First-principles data

[r²SCAN+rVV10] ScHgCsSe3 (#63), gap: own, wavelength: 2000, thickness: 500: theoretical blueshift of the optical absorption onset from the electronic band gap = 0.12 eV, theoretical Kane energy at the minimum direct band gap = 0.33 eV, polarization anisotropy of the absorption onset = 0.40 eV, linear absorption coefficient at a wavelength of 2000 nm = 0.00 per μm, theoretical maximum solar cell efficiency for a film 500 nm thick = 24.1 %, RI at 2000 nm = 2.70
[an independent-particle absorption spectrum (r²SCAN, shifted to HSE06's gap)] CsAsF6 (R-3), gap: HSE06, wavelength: 150, thickness: 500: theoretical blueshift of the optical absorption onset from the electronic band gap = 0.51 eV, polarization anisotropy of the absorption onset = 0.28 eV, linear absorption coefficient at a wavelength of 150 nm = 0.00 per μm, theoretical maximum solar cell efficiency for a film 500 nm thick = 0.0 %, RI at 150 nm = 1.60, double refraction for 150 nm light = 0.002